DFT results

WTi5C6(100) slab (C2/m, no. 12), t_film = 6.4 Å; DFT-LDA (remark: doubtful); N(E) within ~0.2 eV of EF 0.342 states/eV per atom
L10 FeNi(110) slab (P4/mmm, no. 123), t_film = 3.5 Å; GGA-PBEsol; N(E) within ~0.2 eV of EF 0.987 states/eV per atom; electron spin polarization in an energy window around EF -63.44 %; largest atomic spin magnetic moment 2.825 μB
cristobalite-type AlPO4(100) slab (I-4, no. 82), t_film = 10.2 Å; GGA-PBE; mean nearest-neighbour (NN) spacing 1.586 Å; distance between the top and bottom atomic planes of the slab 9.417 Å; minimum interatomic distance 1.466 Å
zinc-blende CdSe (F-43m), (110) surface, 11.0 Å film; GGA-PBE; E_surf 0.3 J/m^2
MoSTe (R3m, no. 160), sheet, 2-layer stack; r²SCAN+D3(BJ); mean nearest-neighbour (NN) spacing 2.520 Å; thickness between the outermost atoms 10.02 Å; mean layer spacing 6.662 Å
rutile TiO2(100) slab, t_film = 4.6 Å; GGA-PBE; E_surf 0.6 J/m^2; vs expt.: TiO2 (rutile, P42/mnm): mean surface energy = 2.2 J/m² (surface enthalpy)
HfZrN(100) slab (Pmn21, no. 31), t_film = 8.1 Å; r2SCAN meta-GGA; work function Φ 3.2 eV
B2NAs (P-4m2, no. 115); GGA-PBE; cell parameter a 2.998 Å; lattice constant c 4.306 Å
PbTiTe3 (R3m), sheet, 1 layer; GGA-PBE; calculated energy gap 0.0 eV
Ti3W2Si3 (P63/mcm); r2SCAN meta-GGA; ρ 8.177 g/cm^3; mean nearest-neighbour (NN) spacing 2.546 Å; cell parameter a 7.390 Å; lattice constant c 5.114 Å; average distance between W and its 8 nearest neighbours 2.597 Å
BiSbTe3, neutral V_Te (next to 3 Bi and 3 Sb) in a sheet, 35-atom host supercell, chemical potentials taken from the elemental phases; GGA-PBE; E_form 1.6 eV
LaBi3Al4O12 (Im-3m, no. 229); r2SCAN meta-GGA; ρ 8.299 g/cm^3; mean nearest-neighbour (NN) spacing 2.038 Å; cell parameter a 7.527 Å; average distance between La and its 12 nearest neighbours 2.662 Å; average distance between Bi and its 12 nearest neighbours 2.661 Å
CuIn4 (Ccce, no. 68); PET-MAD-S 1.6 (machine-learned potential); Hill-averaged shear modulus GH 13.81 GPa; aggregate Young's modulus Y (VRH) 37.11 GPa; isotropic Poisson ratio (VRH) 0.344; polycrystalline longitudinal elastic wave velocity vl 2.784 km/s; transverse sound velocity vt of the polycrystalline aggregate 1.358 km/s; θD from elastic constants 159.3 K
Ga2AlAs2Sb (Cm); GGA-PBE; reciprocal of the direction-averaged inverse hole effective mass 0.072 m₀
KLaTi2O6 (Pmm2), P substituting for O (site 4 of 4), 1 in 24; GGA-PBE (remark: doubtful: it includes the strain energy of another functional's geometry); substitution energy E_sub 7.5 eV
Sr2ZrTiO6 (Fm-3m, no. 225); GGA-PBE; ρ 5.108 g/cm^3; mean nearest-neighbour (NN) spacing 2.161 Å; cell parameter a 8.111 Å; average distance between Sr and its 12 nearest neighbours 2.868 Å
InGaSe2 (R3m, no. 160), sheet, 1-layer; PBEsol+D3(BJ) (remark: doubtful); ionisation energy 5.8 eV
NiO, (001) film, approx. thickness 8 Å, Zn instead of the outermost Ni; WC; magnetic moment 0.5 μB per atom
rock-salt NaCl (Fm-3m), (001) surface, 8.4 Å film; GGA-PBE; ionisation energy 6.7 eV; vs expt.: NaCl (Fm-3m): ionisation energy = 8.54 eV (photoelectric threshold)
CaAg(010) slab (Cmcm, no. 63), t_film = 11.4 Å; GGA-PBE; mean nearest-neighbour (NN) spacing 3.022 Å; distance between the top and bottom atomic planes of the slab 8.785 Å; minimum interatomic distance 2.869 Å
SrAl4, (100) film, thickness t ≈ 9 Å; MS2; work function Φ 3.7 eV
rock salt PbTe(110) slab, t_film = 4.6 Å; GGA-PBEsol; CBM depth below vacuum 3.7 eV; vs expt.: PbTe (Fm-3m): electron affinity = 4.6 eV
1T-HfS2, sheet, 3-layer stack; GGA-PBE; ionisation energy 6.3 eV
Co3Ge2(11-20) slab (P-6m2, no. 187), t_film = 3.9 Å; DFT-LDA; N(E) within ~0.2 eV of EF 1.322 states/eV per atom; electron spin polarization in an energy window around EF -55.25 %; largest atomic spin magnetic moment 1.373 μB